Simulation summary

With PET-OMat-S (machine-learned potential), we obtain for Zr5HfN6 (space group P-62m, #189) a formation energy of -1.6 eV per atom.
With MACE-MPA-0 (machine-learned potential), we obtain for Sn5PbSe6 (space group C2/m, #12) a volume of 28 Å³ per atom.